Calculations on CsLiPdF6 (space group P312, #149) with SevenNet-0 (machine-learned potential) yield a polycrystalline shear modulus in the Voigt-Reuss-Hill approximation of 9.78 GPa, an aggregate Young's modulus Y (VRH) of 25.81 GPa, an elastic stiffness c11 of 38.72 GPa, an elastic stiffness c12 of 19.75 GPa, an elastic stiffness c13 of 15.56 GPa and an elastic stiffness c33 of 36.54 GPa. Calculations on LiSiNO (space group Pmmn, #59) (cell parameters taken from LiTiNO) with r2SCAN yield a mean clamped-ion dielectric constant of 4.218 and a n_avg (long-wavelength limit, mean over directions) of 2.054. Calculations on Mg2Si2P3Sb (space group C2, #5) with DD-r²SCANH yield a calculated band-gap energy of 1.8 eV. Calculations on AgRh2Si (space group P4/mmm, #123) with HSE06 yield a density of states within about 0.2 eV of the Fermi energy of 0.334 states/eV per atom and a mean Fermi velocity ⟨vF⟩ of 6.582 10⁵ m/s. With r2SCAN, we obtain for TaPd2 (space group Cmcm, #63) ((001) in-plane biaxial strain of +1.6%) (remark: without LO-TO splitting) an ω_max(Γ) of 208 cm^-1. With PBEsol, we obtain for LaNiCu2 (space group R3m, #160) a density of states within about 0.2 eV of the Fermi energy of 0.554 states/eV per atom, a mean Fermi velocity ⟨vF⟩ of 3.546 10⁵ m/s, a polycrystalline shear modulus in the Voigt-Reuss-Hill approximation of 31.20 GPa, an aggregate Young's modulus Y (VRH) of 84.04 GPa, an elastic stiffness c11 of 161.0 GPa and an elastic stiffness c12 of 73.20 GPa. With HSE06, we obtain for Cu2O (space group Pn-3m, #224) (+3% biaxial strain parallel to (110), zero out-of-plane strain) a calculated band-gap energy of 1.9 eV. Experiment gives unstrained Cu2O (Pn-3m) a band gap of 2.0 eV (bulk). Calculations on MnCo2Zn4 (space group R-3m, #166) with MACE-MPA-0 (machine-learned potential) yield a polycrystalline shear modulus in the Voigt-Reuss-Hill approximation of 47.33 GPa, an aggregate Young's modulus Y (VRH) of 124.6 GPa, an elastic stiffness c11 of 230.1 GPa, an elastic stiffness c12 of 93.18 GPa, an elastic stiffness c13 of 40.90 GPa and an elastic stiffness c33 of 216.7 GPa.